DFT results

monoclinic HfO2 (P21/c), C on O's site, threefold O site, charge +4, C relaxed off the site, like an interstitial beside a vacancy, no free-carrier scattering, 1e20 defects/cm³, averaged over directions; HSE06 (partly with r2SCAN force constants) + T-matrix and Boltzmann transport (remark: the same calculation in r2SCAN missed its lab check on dopants that give free carriers; the defect's scattering is probably a little low; the host's anharmonic force constants fit less well than usual); lattice contribution to thermal conductivity at 300 K including boundary scattering with L_b = 20 nm: 4.12 W/mK; lattice contribution to thermal conductivity at 300 K including boundary scattering with L_b = 100 nm: 5.81 W/mK; lattice contribution to thermal conductivity at 300 K including boundary scattering with L_b = 1000 nm: 7.87 W/mK
4H-SiC (P63mc), As on C's site, 4H polytype, hexagonal (h) C site, charge +1, no free-carrier scattering, 1e20 defects/cm³, averaged over directions; PBEsol (partly with r2SCAN force constants) + T-matrix and Boltzmann transport (remark: the same calculation in r2SCAN missed its lab check on dopants that give free carriers; the defect's scattering is probably a little low); lattice contribution to thermal conductivity at 300 K including boundary scattering with L_b = 20 nm: 24.3 W/mK; lattice contribution to thermal conductivity at 300 K including boundary scattering with L_b = 100 nm: 50.7 W/mK; lattice contribution to thermal conductivity at 300 K including boundary scattering with L_b = 1000 nm: 87.0 W/mK
wurtzite GaN (P63mc), Li on Ga's site, charge -2, no free-carrier scattering, 1e20 defects/cm³, averaged over directions; r2SCAN + T-matrix and Boltzmann transport (remark: this method missed its lab check on dopants that give free carriers; the defect's scattering is probably a little low); lattice thermal conductivity at 300 K with defect scattering from force-constant changes only: 129 W/mK
zinc-blende gallium arsenide, Cl_As, neutral, Cl relaxed off the site; PBEsol (partly with r2SCAN force constants) + T-matrix and Boltzmann transport (remark: the same calculation in r2SCAN missed its lab check; rough, as an atom is too loosely held to be harmonic); phononic thermal conductivity at 300 K with 1 × 10¹⁷ defects per cubic centimeter: 35.7 W/mK; κ_L at 300 K with 1 × 10¹⁸ defects/cm³: 34.1 W/mK; phononic thermal conductivity at 300 K with 1 × 10¹⁹ defects per cubic centimetre: 25.8 W/mK; lattice thermal conductivity at 300 K for a defect concentration of 1 × 10²⁰ cm⁻³: 12.0 W/mK; phonon thermal conductivity at 300 K and a defect density of 1 × 10²¹ cm⁻³: 3.87 W/mK